compound & space group & method & volume [Å³ per atom] \\
\hline
CaGe & No. 63 & PBEsol & 24.0 \\